According to r2SCAN meta-GGA, U2Co3Si (P6_3/mmc, hexagonal) has a magnetic moment of 0.0 μB/atom.